Computed values

* gaseous SiF2(CH3)2: PBE0-D3(BJ) C-H bond length 1.09 Å, Si-C bond length 1.84 Å, Si-F bond length 1.60 Å
* gas-phase abstraction Ru(dmpd)2 + H → Ru(CH3C(CH2)CHC(CH2)CH2)(dmpd) + H2, dmpd: 2,4-dimethylpentadienyl: ωB97X-D3(BJ) length of the reacting C–H bond in the first reactant 1.10 Å, Mayer bond index for the C-H bond that reacts in the first reactant 0.95, Hirshfeld partial charge on the Ru atom of the first reactant 0.38 e, Hirshfeld charge of the reaction-site C atom in the first reactant -0.11 e
* gaseous CH3CH2I: PBE0-D3(BJ) C-H bond length 1.09 Å, C-C distance 1.51 Å, C-I bond length 2.15 Å
* reactant complex of the gas-phase abstraction Al(N(CH3)2)3 + OH → Al(CH3NCH2)(N(CH3)2)2 + H2O, total electron spin 1/2: ωB97X-D3(BJ) carbon–hydrogen distance for the bond that the reaction cleaves 1.10 Å, MBO(C–H) for the bond broken during the reaction 0.95, d(O–H) for the bond formed by the reaction 2.59 Å, Mayer bond order of the new O–H bond made by the reaction 0.00
* the gas-phase abstraction Ru(CH2CHCHCH2)(PhEt) + CH3 → Ru(cyclo[C(CHCH3)CHCHCHCHCH])(CH2CHCHCH2) + CH4, PhEt: ethylbenzene: ωB97X-D3(BJ) length of the reacting C–H bond in the first reactant 1.10 Å, Mayer bond index for the C-H bond that reacts in the first reactant 0.94, Hirshfeld partial charge on the Ru atom of the first reactant 0.32 e, Hirshfeld charge of the reaction-site C atom in the first reactant -0.07 e
* gaseous [CH3][N]1[SiH]2[N]([CH3])[C]12[CH3]: PBE0-D3(BJ) C-H bond length 1.09 Å, minimum C–N bond length 1.320 Å, upper end of the C-N bond length range 1.43 Å, Si-N bond length 1.89 Å, Si-H bond length 1.53 Å, Si-C bond length 2.34 Å
* reactant complex of the gas-phase abstraction Ru(CH2CHCHCH2)(PhEt) + CH3 → Ru(cyclo[C(CH2CH2)CHCHCHCHCH])(CH2CHCHCH2) + CH4, doublet; PhEt: ethylbenzene: ωB97X-D3(BJ) carbon–hydrogen distance for the bond that the reaction cleaves 1.10 Å, MBO(C–H) for the bond broken during the reaction 0.97, d(C–H) for the bond formed by the reaction 3.43 Å, Mayer bond order of the new C–H bond made by the reaction 0.00
* reactant complex of the gas-phase abstraction Pt(CH3)2(cod) + CH3 → Pt(CH2)(CH3)(cod) + CH4, doublet; cod: 1,5-cyclooctadiene: ωB97X-D3(BJ) carbon–hydrogen distance for the bond that the reaction cleaves 1.10 Å, MBO(C–H) for the bond broken during the reaction 0.93, d(C–H) for the bond formed by the reaction 2.77 Å, Mayer bond order of the new C–H bond made by the reaction 0.00
* gas-phase abstraction Ru(dmbd)(CO)3 + CH3 → Ru(CH3C(CH2)C(CH2)CH2)(CO)3 + CH4, dmbd: 2,3-dimethylbutadiene: ωB97X-D3(BJ) length of the reacting C–H bond in the first reactant 1.10 Å, Mayer bond index for the C-H bond that reacts in the first reactant 0.96, Hirshfeld partial charge on the Ru atom of the first reactant 0.29 e, Hirshfeld charge of the reaction-site C atom in the first reactant -0.11 e
* first-order saddle point along the gas-phase abstraction path from Al(C2H5)3 + OH to Al(C2H4)(C2H5)2 + H2O, doublet reaction channel: ωB97X-D3(BJ) C-H distance (breaking bond) 1.40 Å, C-H Mayer bond order (breaking bond) 0.52, distance between the O and H atoms of the bond being made 1.25 Å, Mayer's bond order for the nascent oxygen-hydrogen bond 0.42
* reactant complex of the gas-phase abstraction Ir(MeCp)(chd) + Cl → Ir(cyclo[C(CH2)CHCHCHCH])(chd) + HCl, doublet; chd: 1,3-cyclohexadiene: ωB97X-D3(BJ) carbon–hydrogen distance for the bond that the reaction cleaves 1.10 Å, MBO(C–H) for the bond broken during the reaction 0.95, d(Cl–H) for the bond formed by the reaction 3.11 Å, Mayer bond order of the new Cl–H bond made by the reaction 0.00
* transition state of the gas-phase abstraction Ru(dmbd)(CO)3 + CH3 → Ru(CH3C(CH2)C(CH2)CH2)(CO)3 + CH4, doublet path; dmbd: 2,3-dimethylbutadiene: ωB97X-D3(BJ) C-H distance (breaking bond) 1.30 Å, C-H Mayer bond order (breaking bond) 0.55, distance between the C and H atoms of the bond being made 1.39 Å, Mayer's bond order for the nascent carbon-hydrogen bond 0.51
* pre-reaction complex for the gas-phase abstraction reaction SiH(CH3)3 + O → SiH(CH2)(CH3)2 + OH, in the S = 1 spin state: ωB97X-D3(BJ) carbon–hydrogen distance for the bond that the reaction cleaves 1.10 Å, MBO(C–H) for the bond broken during the reaction 0.93, d(O–H) for the bond formed by the reaction 3.04 Å, Mayer bond order of the new O–H bond made by the reaction 0.00
* transition state of the gas-phase abstraction Ru(C2H5)Cp(CO)2 + H → Ru(C2H4)Cp(CO)2 + H2, doublet reaction channel: ωB97X-D3(BJ) C-H distance (breaking bond) 1.32 Å, C-H Mayer bond order (breaking bond) 0.53, length of the forming H–H bond 0.98 Å, Mayer BO (H-H, forming) 0.46
* transition-state structure for vapor-phase formation of SiCl3(CHCH2CH3) and Si(OH)(OSiH3)3 from SiCl3(CH2CH2CH3) and Si(O)(OSiH3)3, doublet path; second reactant: a molecular model of a non-bridging oxygen, which is an Si-O radical; surface modeled: silica: ωB97X-D3(BJ) C-H distance (breaking bond) 1.17 Å, C-H Mayer bond order (breaking bond) 0.73, distance between the O and H atoms of the bond being made 1.45 Å, Mayer's bond order for the nascent oxygen-hydrogen bond 0.22
* gas-phase abstraction Ir(acac)(CO)2 + Cl → Ir(CH3C(O)CHC(CH2)O)(CO)2 + HCl, acac: acetylacetonate: ωB97X-D3(BJ) length of the reacting C–H bond in the first reactant 1.10 Å, Mayer bond index for the C-H bond that reacts in the first reactant 0.95, Hirshfeld partial charge on the Ir atom of the first reactant 0.09 e, Hirshfeld charge of the reaction-site C atom in the first reactant -0.11 e
* reactant complex of the gas-phase abstraction Ir(EtCp)(cod) + OH → Ir(cyclo[CH2CH2CHCHCH2CHCHCH])(EtCp) + H2O, doublet; cod: 1,5-cyclooctadiene: ωB97X-D3(BJ) carbon–hydrogen distance for the bond that the reaction cleaves 1.10 Å, MBO(C–H) for the bond broken during the reaction 0.94, d(O–H) for the bond formed by the reaction 2.97 Å, Mayer bond order of the new O–H bond made by the reaction 0.00
* gaseous HCN, name: hydrogen cyanide: ωB97X-D3(BJ) C–H distance 1.069 Å, C–N distance 1.146 Å, θ(H–C–N) 180 °
* gas-phase abstraction Ru(EtCp)(dmpd) + H → Ru(cyclo[C(CHCH3)CHCHCHCH])(dmpd) + H2, dmpd: 2,4-dimethylpentadienyl: ωB97X-D3(BJ) length of the reacting C–H bond in the first reactant 1.10 Å, Mayer bond index for the C-H bond that reacts in the first reactant 0.94, Hirshfeld partial charge on the Ru atom of the first reactant 0.34 e, Hirshfeld charge of the reaction-site C atom in the first reactant -0.07 e
* the transition state of the gas-phase abstraction Ru(C2H5)Cp(CO)2 + NH2 → Ru(CH3CH)Cp(CO)2 + NH3, doublet path: ωB97X-D3(BJ) C-H distance (breaking bond) 1.25 Å, C-H Mayer bond order (breaking bond) 0.59, distance between the N and H atoms of the bond being made 1.37 Å, Mayer's bond order for the nascent nitrogen-hydrogen bond 0.47
* the reactant complex of the gas-phase abstraction Al(CH3)2Cl + CH3 → Al(CH2)(CH3)Cl + CH4, doublet: ωB97X-D3(BJ) carbon–hydrogen distance for the bond that the reaction cleaves 1.10 Å, MBO(C–H) for the bond broken during the reaction 0.93, d(C–H) for the bond formed by the reaction 3.37 Å, Mayer bond order of the new C–H bond made by the reaction 0.00
* gas-phase reaction SiCl(CH3)3 + Si(O)(OSiH3)3 → SiCl(CH2)(CH3)2 + Si(OH)(OSiH3)3, second reactant: a molecular model of a non-bridging oxygen, which is an Si-O radical; surface modeled: silica: ωB97X-D3(BJ) length of the reacting C–H bond in the first reactant 1.10 Å, Mayer bond index for the C-H bond that reacts in the first reactant 0.93, Hirshfeld charge of the reaction-site C atom in the first reactant -0.24 e
* transition state of the gas-phase abstraction Cu(acac)2 + CH3 → Cu(CH3C(O)CHC(CH2)O)(acac) + CH4, triplet path; acac: acetylacetonate: ωB97X-D3(BJ) C-H distance (breaking bond) 1.29 Å, C-H Mayer bond order (breaking bond) 0.56, distance between the C and H atoms of the bond being made 1.40 Å, Mayer's bond order for the nascent carbon-hydrogen bond 0.49